Computed values

crystal & case & method & result \\
\hline
aqueous [MnF3(OH)]²⁻ & tetrahedral, sextet & ωB97M-V/SMD//B3LYP-D4 with no outer waters & Wiberg index W_Mn–F 0.24; WBI(Mn–OH) 0.30 \\
[MnF(H$_2$O)$_5$]²⁺ complex in water & six-coordinate octahedral, quintet spin state & ωB97M-V/SMD//B3LYP-D4 with no outer waters & Wiberg index W_Mn–F 0.66; Mn–O$_w$ Wiberg bond index (min) 0.21; max Wiberg BO for Mn–aqua bonds 0.33 \\